SiOCH, modeled as methylated amorphous SiO2 with 2.8 Si-CH3 and 1.4 OH per nm², reaction O-[C4H12NSi]* + CoCp2 → O-Co(C5H5)* + [C4H12NSi]C5H5 (CoCp2 = bis(cyclopentadienyl)cobalt) at a full inhibitor layer of bis(dimethylamino)dimethylsilane (bound by SiMe2(NMe2)2 + H* → SiC4H12N* + C2H7N; 0.7 per nm²), A = 1.45 nm², P = 10 Pa by transition-state theory on rev-vdW-DF2//r²SCAN+rVV10 (remark: not checked against measurements; from a constrained structure, not a true saddle; one patch of a glass that a learned potential made; the final products' energy is unknown; the slab may have a lower form; with estimated vibrations) -> log10 of the net rate per site in s⁻¹, ignoring competing reactions (150 °C) -46.7, log10 of the net rate per site in s⁻¹, ignoring competing reactions (250 °C) -37.8, log10 of the net rate per site in s⁻¹, ignoring competing reactions (350 °C) -31.8
amorphous Si3N4 surface with 4.3 NH2 nm⁻² and 4.3 NH nm⁻², reaction [C2F3O2]* + HfCp(NMe2)3 → NMe2* + [C2F3O2]Hf(C5H5)(NMe2)2 (HfCp(NMe2)3 = (cyclopentadienyl)tris(dimethylamido)hafnium) at a full inhibitor layer of CF3COOH (bound by CF3COOH + NH2* → C2O2F3* + NH3; 3.4 per nm²), A = 1.16 nm², P = 10 Pa by transition-state theory on HSE06-D3(BJ)//r²SCAN+rVV10 (remark: not checked against measurements; a higher saddle may lie on the way; its edge-sharing tetrahedra may be unusually reactive; one patch of a glass that a learned potential made; the slab has a lower form; with estimated vibrations) -> log10 of the net rate per site in s⁻¹, ignoring competing reactions (150 °C) -36.0, log10 of the net rate per site in s⁻¹, ignoring competing reactions (250 °C) -29.9, log10 of the net rate per site in s⁻¹, ignoring competing reactions (350 °C) -25.8
pristine Ru(0001), reaction Hf(MeCp)2Me(OMe) → Hf(MeCp)2(OMe)* + Me* (Hf(MeCp)2Me(OMe) = methoxo(methyl)bis(methylcyclopentadienyl)hafnium) at a full inhibitor layer of bis(dimethylamino)dimethylsilane (bound by SiMe2(NMe2)2 → SiC6H17N2* + ½ H2; 1.9 per nm²), A = 1.57 nm², P = 10 Pa by transition-state theory on rev-vdW-DF2//r²SCAN+rVV10 (remark: not checked against measurements; a product has no bond to the surface, and might desorb; an unconfirmed saddle; the inhibitors move aside, over an unknown barrier; the product can fall back, so it assumes a further step that takes 1 s; with estimated vibrations) -> log10 of the net rate per site in s⁻¹, ignoring competing reactions (150 °C) -21.1, log10 of the net rate per site in s⁻¹, ignoring competing reactions (250 °C) -20.5, log10 of the net rate per site in s⁻¹, ignoring competing reactions (350 °C) -20.0